First-principles data

crystal; symmetry; functional; result
Y3BSe6; Cmc21, no. 36; r²SCAN+rVV10 shifted to the HSE06 gap; "refractive index at long wavelengths 2.62; electronic permittivity 6.88; refractive index at 589 nm 2.84; birefringence at long wavelengths 0.068; birefringence at 589 nm 0.099; onset of direct absorption at 1 per μm 2.55 eV"
SrZnOTe; P212121; r²SCAN shifted to the HSE06 gap; "refractive index at long wavelengths 2.34; electronic permittivity 5.47; refractive index at 589 nm 2.48; birefringence at long wavelengths 0.150; birefringence at 589 nm 0.191; Abbe number 12"
Zn2CrSbO6; P21/m, no. 11; r²SCAN+U shifted to the HSE06 gap; "refractive index at long wavelengths 2.07; electronic permittivity 4.29; refractive index at 589 nm 2.12; birefringence at long wavelengths 0.017; birefringence at 589 nm 0.021; Abbe number 30"
Bi3AsS6; Cmc21, no. 36; r²SCAN shifted to the HSE06 gap + SOC; "refractive index at long wavelengths 3.54; electronic permittivity 12.5; refractive index at 589 nm 4.30; birefringence at long wavelengths 0.182; birefringence at 589 nm 0.197; onset of direct absorption at 1 per μm 1.51 eV"
Na2YMoO4(PO4); Ibca, no. 73; r²SCAN shifted to the HSE06 gap; "refractive index at long wavelengths 1.73; electronic permittivity 3.01; refractive index at 589 nm 1.76; birefringence at long wavelengths 0.046; birefringence at 589 nm 0.049; Abbe number 39"
KTiI3; P1, no. 1; r²SCAN+U+rVV10 shifted to the HSE06 gap; "refractive index at long wavelengths 1.96; electronic permittivity 3.86; refractive index at 589 nm 2.04; birefringence at long wavelengths 0.058; birefringence at 589 nm 0.089; onset of direct absorption at 1 per μm 2.70 eV"
Ga2TeS2; Cc; r²SCAN+rVV10 shifted to the HSE06 gap; "refractive index at long wavelengths 2.55; electronic permittivity 6.50; refractive index at 589 nm 2.74; birefringence at long wavelengths 0.075; birefringence at 589 nm 0.096; onset of direct absorption at 1 per μm 2.78 eV"
Rb4Ni3F10; I4/mmm, no. 139; r²SCAN+U shifted to the HSE06 gap; "refractive index at long wavelengths 1.53; electronic permittivity 2.34; refractive index at 589 nm 1.54; birefringence at long wavelengths 0.001; birefringence at 589 nm 0.001; Abbe number 73"
KSr2BiF8; I4/mmm, no. 139; r²SCAN shifted to the HSE06 gap + SOC; "refractive index at long wavelengths 1.57; electronic permittivity 2.48; refractive index at 589 nm 1.59; birefringence at long wavelengths 0.008; birefringence at 589 nm 0.008; Abbe number 46"
BaNdSn2S6; Pmc21, no. 26; r²SCAN shifted to the HSE06 gap; "refractive index at long wavelengths 2.70; electronic permittivity 7.27; refractive index at 589 nm 2.97; birefringence at long wavelengths 0.046; birefringence at 589 nm 0.022; onset of direct absorption at 1 per μm 1.70 eV"
AgV3O8; P21/m; r²SCAN shifted to the HSE06 gap; "refractive index at long wavelengths 2.42; electronic permittivity 5.85; refractive index at 589 nm 2.64; birefringence at long wavelengths 0.276; birefringence at 589 nm 0.387; onset of direct absorption at 1 per μm 2.32 eV"
C10H8N4S; P3221, no. 154; r²SCAN+rVV10 shifted to the HSE06 gap; "refractive index at long wavelengths 1.80; electronic permittivity 3.23; refractive index at 589 nm 1.84; birefringence at long wavelengths 0.024; birefringence at 589 nm 0.026; Abbe number 28"
NaPbMgCl6; P-31c, no. 163; r²SCAN+rVV10 shifted to the HSE06 gap; "refractive index at long wavelengths 1.95; electronic permittivity 3.81; refractive index at 589 nm 2.33; birefringence at long wavelengths 0.097; birefringence at 589 nm 0.236; onset of direct absorption at 1 per μm 2.08 eV"
C4H32Ca3O26P2; P-1, no. 2; r²SCAN+rVV10 shifted to the HSE06 gap; "refractive index at long wavelengths 1.54; electronic permittivity 2.38; refractive index at 589 nm 1.56; birefringence at long wavelengths 0.071; birefringence at 589 nm 0.074; Abbe number 71"
Tl2HfW3O12; R-3m, no. 166; r²SCAN shifted to the HSE06 gap; "refractive index at long wavelengths 2.24; electronic permittivity 5.03; refractive index at 589 nm 2.34; birefringence at long wavelengths 0.039; birefringence at 589 nm 0.040; Abbe number 17"
P2N6H10S; P21/c, no. 14; r²SCAN+rVV10 shifted to the HSE06 gap; "refractive index at long wavelengths 1.75; electronic permittivity 3.06; refractive index at 589 nm 1.77; birefringence at long wavelengths 0.038; birefringence at 589 nm 0.041; Abbe number 44"
Na5Co3F14; P21/c, no. 14; r²SCAN+U shifted to the HSE06 gap; "refractive index at long wavelengths 1.50; electronic permittivity 2.24; refractive index at 589 nm 1.52; birefringence at long wavelengths 0.053; birefringence at 589 nm 0.061; Abbe number 29"
TlAg2IrCl6; R-3; r²SCAN+rVV10 shifted to the HSE06 gap; "refractive index at long wavelengths 2.03; electronic permittivity 4.11; refractive index at 589 nm 2.09; birefringence at long wavelengths 0.007; birefringence at 589 nm 0.011; Abbe number 21"
VOF2; P2, no. 3; r²SCAN+U shifted to the HSE06 gap; "refractive index at long wavelengths 1.78; electronic permittivity 3.17; refractive index at 589 nm 1.82; birefringence at long wavelengths 0.239; birefringence at 589 nm 0.254; Abbe number 29"
SrRu(BO3)2; R-3, no. 148; r²SCAN shifted to the HSE06 gap; "refractive index at long wavelengths 1.99; electronic permittivity 3.96; refractive index at 589 nm 2.17; birefringence at long wavelengths 0.228; birefringence at 589 nm 0.392; onset of direct absorption at 1 per μm 2.17 eV"
K3NaNp2O9; P-3m1, no. 164; r²SCAN shifted to the HSE06 gap; "refractive index at long wavelengths 2.05; electronic permittivity 4.19; refractive index at 589 nm 2.14; birefringence at long wavelengths 0.017; birefringence at 589 nm 0.023; Abbe number 14"
Mg2IrH7; R-3m, no. 166; r²SCAN shifted to the HSE06 gap; "refractive index at long wavelengths 1.91; electronic permittivity 3.63; refractive index at 589 nm 1.94; birefringence at long wavelengths 0.114; birefringence at 589 nm 0.124; Abbe number 33"
KSbBr6; P42/m, no. 84; r²SCAN+rVV10 shifted to the HSE06 gap; "refractive index at long wavelengths 1.99; electronic permittivity 3.96; refractive index at 589 nm 2.23; birefringence at long wavelengths 0.026; birefringence at 589 nm 0.048; onset of direct absorption at 1 per μm 2.31 eV"
Rb2TmInI6; R-3; r²SCAN+rVV10 shifted to the HSE06 gap; "refractive index at long wavelengths 2.02; electronic permittivity 4.06; refractive index at 589 nm 2.12; birefringence at long wavelengths 0.053; birefringence at 589 nm 0.062; Abbe number 12"